First-principles data

Ta2MoSi2 (P4/mbm, tetragonal) / DFT-PBEsol / bulk elastic modulus 230 GPa